Computed values

Compound; Space group; Theory; Result
orthorhombic TaRuIrAl; Pmmm, orthorhombic; WC; "N(E) within ~0.2 eV of EF 0.482 states/eV per atom; mean Fermi velocity ⟨vF⟩ 4.866 10⁵ m/s"
tetragonal ordered Nb0.2Ta0.8; I4/mmm, tetragonal; PBEsol+DMFT; "maximum long-time d-shell magnetic moment in the paramagnetic phase 0.119 μ_B; largest instantaneous d-electron local moment 1.737 μ_B; mass enhancement factor 1.024"